| crystal | symmetry | system | theory | remark | result |
|---|---|---|---|---|---|
| Ga2CO | P3m1 | -0.5% uniaxial strain along [11-20] | PBEsol | - | cell parameter a 3.302 Å; cell parameter along the c axis 5.232 Å; mass density 5.648 g cm⁻³; average nearest-neighbor distance 1.967 Å; minimum first-shell distance around O 2.040 Å; maximum distance from O to its first-shell neighbors 2.113 Å |
| KCdSb | P4/nmm | -1.5% uniaxial strain along [110] | AM05 | - | volume 31.6 Å3/atom |
| HfZr4CN4 | R-3m, #166 | +4.5% strain along the [0001] axis, no transverse cell relaxation | LDA | - | DOS within ~0.2 eV of E_F 0.297 states/eV per atom; ΔE vs. the undeformed cell 31.68 meV atom⁻¹; uniaxial stress σ (positive in tension) 19.03 GPa |
| Ti3Nb3Al2C4 | P3m1, #156 | uniaxial [11-20] strain of +1% | PET-MAD-S 1.6 (machine-learned potential) | - | ΔE vs. the undeformed cell 1.200 meV atom⁻¹; uniaxial stress σ (positive in tension) 2.970 GPa |
| Mn3CoNi4 | Cmmm | -1.6% biaxial strain in the (001) plane | PBE | - | cell parameter a 5.212 Å; unit-cell parameter b 13.34 Å; cell parameter along the c axis 2.701 Å; mass density 8.111 g cm⁻³; average nearest-neighbor distance 2.492 Å; minimum first-shell distance around Co 2.479 Å |
| cubic perovskite BaTiO3 | - | ε_biax = -2.4% in the (001) plane | PBEsol | - | ΔE vs. the undeformed cell 17.82 meV atom⁻¹; average of the two in-plane principal stresses (tension taken as positive) -9.683 GPa |
| TaSnSe4 | - | sheet | rev-vdW-DF2 | - | DOS within ~0.2 eV of E_F 0.444 states/eV per atom |
| Ag2TaNbO6 | Fm-3m, #225 | - | PBEsol | doubtful | average electron effective mass 0.33 m0 |
| K2AgSbF6 | Fm-3m | - | PBEsol | - | calculated energy band gap 1.88 eV |
| BiInSTe2 | - | sheet | LDA | - | in-plane ⟨Y_2D⟩ 59.90 N/m |
| ZrTaCN | P4/mmm, #123 | - | r²SCAN | - | cell parameter a 3.188 Å; cell parameter along the c axis 4.575 Å; mass density 10.65 g cm⁻³; average nearest-neighbor distance 2.254 Å; minimum first-shell distance around C 2.254 Å; maximum distance from C to its first-shell neighbors 2.288 Å |
| Ga2AlP3 | P63mc, #186 | - | PBEsol | - | volume 20.2 Å3/atom |